compound & case & functional & remark & result \\
\hline
low-cristobalite SiO$_{2}$(101) (single-silanol coverage: 4.9 nm⁻²) & band of the C-C stretch of CH bonded to two C and Hf (the lower in wavenumber of 2 such; 2 modes per cell) at the reacting site before the step O-Hf(C5H5)2Cl* + H2O → O-Hf(C5H5)2(OH)* + HCl (earlier: HfCp2Cl2 binds at O-H and loses Cl as HCl), simulation cell of 1.6 nm² & PBEsol & - & mean length of the stretching bonds 1.418 Å \\
C$_{2}$H$_{6}$ on the clean Ti-terminated TiN(111) surface & not dissociated, surface concentration 1.08E14 cm-2 & RPBE & the same calculation in r2SCAN+rVV10 missed its lab check; the slab's magnetism is unchecked; at best metastable, as a reacted form is lower in r2SCAN+rVV10 & adsorption energy (negative if bound) -0.01 eV \\
a regular In-O bond near the interface of Al2O3 on In-terminated InP(001) & 0.5 Å into the amorphous Al2O3 from interface 1, the upper cation-terminated (001) face of InP against Al2O3, total charge 0, reaction: In-O + H2 → In-H + H-O & HSE06 & one path at one site in one model; the bonds that change differ from those named; may include a change elsewhere in the stack; not checked against measurements & energy of the initial state relative to the neutral site alone and H2 in the gas 0.62 eV; energy of the transition state relative to the neutral site alone and H2 in the gas 0.91 eV \\
H interstitial in amorphous In-Sn-Zn-O (In:Sn:Zn = 3:1:2) & mean over 3 sites with 2 In around the hydroxyl's O & HSE06 & a learned potential made the glass; not checked against measurements & lowest single-hop barrier (charge +1, the proton moves to another O) 0.69 eV \\